First-principles data

monoclinic gallium oxide (100) with a bcc lithium(110) overlayer by r2SCAN+rVV10 (remark: this method failed a lab check: work of separation) -> work of separation 1.33 J/m²
cubic rubidium sulfide (110) with a monoclinic Y2MoO6(010) overlayer by r2SCAN+rVV10 -> work of separation 0.72 J/m², shortest interfacial contact distance 2.63 Å, interfacial dipole energy 2.02 eV
trigonal calcium iodide (0001) with an orthorhombic tin sesquisulfide (001) overlayer by r2SCAN+rVV10 -> work of separation 0.17 J/m², shortest interfacial contact distance 3.70 Å, interfacial dipole energy 0.19 eV
cubic boron arsenide (110) with a tetragonal Rb2HgO2(001) overlayer by r2SCAN+rVV10 -> work of separation 0.26 J/m², shortest interfacial contact distance 3.47 Å, interfacial dipole energy -1.93 eV
Im-3m V(110) on R-3m Ca2Pt3O8(0001) by r2SCAN+rVV10 (remark: this method failed a lab check: work of separation) -> work of separation 6.84 J/m²
cubic titanium nitride (100) with an orthorhombic copper germanide (001) overlayer by r2SCAN+rVV10 -> work of separation 1.58 J/m², shortest interfacial contact distance 2.03 Å, work function of Cu3Ge minus that of TiN 1.68 eV
orthorhombic bismuth indate (100) with an anti-PbCl2-type cesium sulfide (001) overlayer by r2SCAN+rVV10 -> work of separation 0.84 J/m², shortest interfacial contact distance 2.61 Å, interfacial dipole energy -2.59 eV
tetragonal copper zinc germanium selenide (101) with a hexagonal InGaO3(11-20) overlayer by r2SCAN+rVV10 -> work of separation 1.08 J/m², shortest interfacial contact distance 1.93 Å, interfacial dipole energy -1.40 eV